DFT results

GaIn2P2As in P3m1, trigonal | r2SCAN | V/N: 24.7 A^3/atom
HgMg5Te6 (mercury magnesium telluride) in Cm, monoclinic | SCAN | electron effective mass m*: 0.20 mₑ
Mn4SeTe3 in P4mm, -0.5% biaxial strain in the (001) plane | PBE | magnetization M: 0.00 μB per atom
CaCO3 in Pnma, orthorhombic, -1.6% biaxial strain in the (001) plane | PBEsol | orientationally averaged effective hole mass (harmonic average): 2.548 mₑ | energy relative to the unstrained structure: 1.740 meV per atom | average in-plane stress (σxx + σyy)/2 (tensile > 0): -1.340 GPa
SrPbTi2O6 (strontium lead titanium oxide) in P4/mmm, tetragonal, +1.5% biaxial strain in the (001) plane | PBEsol | strain perpendicular to the (001) plane: -0.993 %
GaAl3As4 (gallium aluminum arsenide) in Amm2, orthorhombic, -1.2% biaxial strain in the (100) plane | PET-MAD-S 1.6 (machine-learned potential) | V/N: 22.5 A^3/atom
ilmenite CoSnO3 in R-3 | PBE+U | magnetization M: 0.00 μB per atom
Co-Cu compound Co7Cu3 in Amm2, orthorhombic | PBEsol | a-axis lattice constant: 4.010 Å | cell parameter along the b axis: 2.454 Å | c lattice constant: 21.64 Å | mass per unit volume: 9.408 g cm⁻³ | average nearest-neighbor distance: 2.439 Å | minimum first-shell distance around Co: 2.419 Å
Ti3MoN2 (titanium molybdenum nitride) in C222_1, orthorhombic | PBE | mass per unit volume: 5.906 g cm⁻³ | average nearest-neighbor distance: 2.032 Å | a-axis lattice constant: 5.861 Å | cell parameter along the b axis: 8.635 Å | c lattice constant: 5.946 Å
RuCoSi4 (ruthenium cobalt silicide) in R-3m, rhombohedral | PBEsol | a-axis lattice constant: 3.739 Å | c lattice constant: 20.24 Å | mass per unit volume: 5.537 g cm⁻³ | average nearest-neighbor distance: 2.303 Å | minimum first-shell distance around Co: 2.251 Å | maximum distance from Co to its first-shell neighbors: 2.316 Å
Lu-Sc-Nb compound Lu2ScNb in Pmm2, orthorhombic, on the lattice of Y2ScNb | LDA | near-Fermi-level density of states (DOS, window half-width ≈ 0.2 eV): 1.177 states/eV per atom | average electron speed at the Fermi level: 2.272 10⁵ m/s
TaN (tantalum nitride) in P6_3/mmc, hexagonal, on the lattice of MoN | PBEsol | C33: 1057 GPa | C44: 353.0 GPa
Zn6SSe3Te2 in P3m1, trigonal, at 3 GPa | optB88-vdW | orientationally averaged effective hole mass (harmonic average): 0.249 mₑ
bcc Sc | rVV10 | computed Eg: 0.00 eV [expt.: Sc (P63/mmc): band gap 0 eV (a metal, no gap)]
Au-In compound AuIn3 in C2/m, monoclinic | PW91 | V/N: 25.5 A^3/atom
PtSr2O2S2 in Imm2, orthorhombic | PBE | V/N: 19.2 A^3/atom
AgBSi in P6_3/mmc, hexagonal, at 5 GPa | optB86b-vdW | near-Fermi-level density of states (DOS, window half-width ≈ 0.2 eV): 0.147 states/eV per atom
BaAl2ZrO6 in I-42m | SevenNet-l3i5 (machine-learned potential) | lowest zone-center optical phonon frequency (negative if imaginary): -200.5 cm^-1
Sr2ScNbO6 (strontium scandium niobium oxide) in I4/m, tetragonal | PBEsol | orientationally averaged effective hole mass (harmonic average): 2.202 mₑ
AlB5As6 in Amm2, orthorhombic, at 0.5 GPa | GFN1-xTB (tight binding) | V/N: 17.1 A^3/atom
LiLa4AuO8 (lithium lanthanum gold oxide) in Cmmm, orthorhombic, +1.5% uniaxial strain along [001] | PBEsol | orientationally averaged effective hole mass (harmonic average): 4.152 mₑ | energy relative to the unstrained structure: 2.390 meV per atom | stress along the uniaxial loading direction (positive for tension): 3.573 GPa
HfPtS4 (hafnium platinum sulfide) in P2/m, monoclinic, +1.5% biaxial strain in the (100) plane | PBE+D3(BJ) | V/N: 20.1 A^3/atom
CrVS4 (chromium vanadium sulfide) in P2/m, monoclinic, -4.5% biaxial strain in the (001) plane | PBE+D3(BJ) | computed Eg: 0.00 eV
Mn-Cu-Zn compound MnCuZn2 in P4/mmm, tetragonal | PBE | a-axis lattice constant: 2.713 Å | c lattice constant: 7.206 Å | mass per unit volume: 7.804 g cm⁻³ | average nearest-neighbor distance: 2.626 Å
SnSiSe4 in Fmm2, orthorhombic | PBE (remark: doubtful) | orientationally averaged effective hole mass (harmonic average): 0.644 mₑ
NbMoN2 (niobium molybdenum nitride) in P3m1, trigonal, at 8 GPa | PBE | V/N: 12.2 A^3/atom
Mn-Co-Ni-Al compound MnCoNi4Al4 in P4mm, tetragonal, +3% biaxial strain in the (001) plane | PBE | strain perpendicular to the (001) plane: -3.687 %
BaAl2 in Fd-3m | optB88-vdW (remark: doubtful) | near-Fermi-level density of states (DOS, window half-width ≈ 0.2 eV): 0.504 states/eV per atom
BeGeP2 in P3m1 | PBEsol | mass per unit volume: 3.453 g cm⁻³ | average nearest-neighbor distance: 2.199 Å | a-axis lattice constant: 3.641 Å | c lattice constant: 6.014 Å | average distance from the P site to its 4 nearest neighbors: 2.252 Å
In2GaAlO6 in Cm, +0.5% biaxial strain in the (100) plane | PBE | a-axis lattice constant: 12.57 Å | cell parameter along the b axis: 3.254 Å | c lattice constant: 6.060 Å | mass per unit volume: 5.720 g cm⁻³ | average nearest-neighbor distance: 1.932 Å | minimum first-shell distance around Ga: 1.939 Å
Mn6TaPtN2 (manganese tantalum platinum nitride) in P4/mmm, tetragonal | PBE (remark: doubtful) | magnetization M: 0.85 μB per atom
InGaS2 (indium gallium sulfide), 2D sheet, on the lattice of InGaSe2 | r2SCAN (remark: doubtful) | ionisation energy: 6.41 eV